## MgSn2O3 [Pnma]
r2SCAN meta-GGA results
distance to the next valence band: 0.49 eV

## Pa2RbSbS8 [Cm, #8]
r2SCAN+rVV10 results
electron effective mass: 15.00 m_e

## Ba5SiSb2 [Pnma, #62], Mössbauer signal from 121Sb nuclei
r2SCAN+rVV10 results
isomer shift against InSb (Sb): 1.18 mm/s
quadrupole coupling (Sb): -1.94 mm/s
field gradient Vzz (Sb): 4.42 ×10²¹ V/m²
field gradient's asymmetry (Sb): 0.86

## Ni6La2B [R-3m, #166]
r2SCAN meta-GGA results
interband ε2 (3 eV): 19
interband ε2 (5 eV): 8.5

## Au5Cu3 [Cmmm, #65]
r2SCAN meta-GGA results
resistivity times mean free path along worst axis: 10.7 ×10⁻¹⁶ Ω m²

## RbPH2 [C2/c, #15]
r2SCAN meta-GGA results
distance to the next valence band: 0.17 eV

## Ni4YP2 [R-3m, #166]
r2SCAN meta-GGA results
resistivity times mean free path along worst axis: 29.6 ×10⁻¹⁶ Ω m²

## ScPt9In2 [P4/mmm]
r2SCAN meta-GGA results
reflectance (450 nm): 65 %
reflectance (550 nm): 61 %
reflectance (633 nm): 63 %
reflectance (650 nm): 62 %

## InZn3Au4Y2 [P-4m2, #115]
r2SCAN meta-GGA results
electrons per atom (filled shells, In 5s): 1.4
band centre from the Fermi level (filled shells, In 5s): -5.98 eV
electrons per atom (filled shells, In 5p): 2.8
band centre from the Fermi level (filled shells, In 5p): -3.26 eV

## IrSI [Pmmn, #59]
r2SCAN+rVV10 results
volume: 24.9 Å³/atom

## ScCo3Si7 [R-3c]
r2SCAN meta-GGA results
shear modulus: 127 GPa
Young's modulus: 306 GPa
Poisson ratio: 0.21
density: 4.97 g/cm³
hydrostatic bulk modulus: 173 GPa
universal anisotropy index: 0.05

## Ir6MnW [P-6m2, #187]
r2SCAN meta-GGA results
remark: metallic, and in good metals electrons carry most of the heat
bulk over shear modulus: 1.88
longitudinal sound speed: 5.30 km/s
transverse sound speed: 2.96 km/s
mean sound speed: 3.29 km/s
Debye temperature: 405 K
minimum lattice thermal conductivity: 1.1 W/(m K)

## AgScS2 [R3m]
r2SCAN meta-GGA results
r2SCAN gap without the coupling: 1.73 eV

## Ra2ScPuO6 [Fm-3m]
r2SCAN+U results
energy above hull: 0.0 meV/atom
density: 8.86 g/cm³

## LaNi3Al2 [P6/mmm]
r2SCAN meta-GGA results
remark: metallic, and in good metals electrons carry most of the heat
bulk over shear modulus: 1.97
longitudinal sound speed: 5.57 km/s
transverse sound speed: 3.06 km/s
mean sound speed: 3.41 km/s
Debye temperature: 407 K
minimum lattice thermal conductivity: 1.0 W/(m K)

## Y3Ni2Ge2 [Immm]
r2SCAN meta-GGA results
volume: 20.6 Å³/atom

## Cs2SbF8 [C2/m, #12]
r2SCAN meta-GGA results
distance to the next valence band of its spin: 0.15 eV
distance to the valence top of the other spin: 0.39 eV

## Au2CaSrSb2 [P-3m1, #164]
r2SCAN+rVV10 results
states at the Fermi level per eV per atom of its element (Sr 4d): 0.019
states at the Fermi level per eV per atom of its element (Ca 3d): 0.040
states at the Fermi level per eV per atom of its element (Au 5d): 0.011
states at the Fermi level per eV per atom of its element (Sb 5s): 0.009
states at the Fermi level per eV per atom of its element (Sb 5p): 0.037

## NpBiRb2Se4 [P2/m, #10]
r2SCAN+rVV10 results
hole mass (along b): 6.7 m_e
hole mass (at 11° from c): 38 m_e

## C14H12MnN2O6 [P21/c]
r2SCAN+rVV10 results
shear modulus: 10.9 GPa
Young's modulus: 28.4 GPa
Poisson ratio: 0.30
density: 1.72 g/cm³
hydrostatic bulk modulus: 11.3 GPa
universal anisotropy index: 17

## NiCrCaP2 [I-4m2, #119]
r2SCAN meta-GGA results
bulk modulus: 76 GPa

## SnInY [P3m1, #156]
r2SCAN meta-GGA results
states at Fermi level with spin-orbit coupling: 0.08 per eV per atom

## Ca3BaTe4 [P63/mmc, #194]
r2SCAN+rVV10 results
formation energy: -1.94 eV/atom

## IrSmSi3 [I4mm, #107], Mössbauer signal from 193Ir nuclei
r2SCAN meta-GGA results
isomer shift against Ir metal (Ir): 0.73 mm/s

## MnBPO6H2 [P3121, #152]
r2SCAN+U shifted to the HSE06 gap results
onset of direct absorption at 1 per μm: 6.55 eV
computed onset above band gap: 0.69 eV
onset of direct absorption at 10 per μm: 8.24 eV
direct absorption at 589 nm: 0.00 per μm
efficiency of an ideal solar cell 0.5 μm thick by direct absorption: 0.0 %

## RhY6P2S3 [C2/m, #12]
r2SCAN meta-GGA results
mean Bader charge (Y): 1.79 e
mean Bader charge (Rh): -2.05 e
mean Bader charge (P): -1.99 e
mean Bader charge (S): -1.57 e

## Ni6BaB4 [P-3m1, #164]
r2SCAN meta-GGA results
electrons per atom (filled shells, Ba 5p): 6.0
band centre from the Fermi level (filled shells, Ba 5p): -12.99 eV
electrons per atom (filled shells, Ni 3d): 8.8
band centre from the Fermi level (filled shells, Ni 3d): -1.87 eV
electrons per atom (filled shells, B 2p): 2.9
band centre from the Fermi level (filled shells, B 2p): -4.09 eV

## PtPdLa2P2 [P-6m2, #187]
HSE06 hybrid DFT results
computed band gap with spin-orbit coupling: 0.00 eV

## dizirconium silicide [Pnma, #62]
r2SCAN meta-GGA results
states at the Fermi level per eV per atom of its element (Zr 4d): 0.93
states at the Fermi level per eV per atom of its element (Si 3p): 0.18

## V2BaF7 [P21/c, #14]
r2SCAN+U results
effective density of valence states at 300 K: 5.9e+20 per cm³
distance to the next valence band of its spin: 0.00 eV

## OsTl2Br4F2 [C2/m, #12]
r2SCAN+rVV10 results
hole mass (at 10° from a): 2.8 m_e
hole mass (along b): 2.9 m_e
hole mass (at 10° from the normal to the ab plane): 12 m_e

## NiZr4N2 [Cmcm, #63]
r2SCAN meta-GGA results
mean Bader charge (Zr): 1.49 e
mean Bader charge (Ni): -2.05 e
mean Bader charge (N): -1.96 e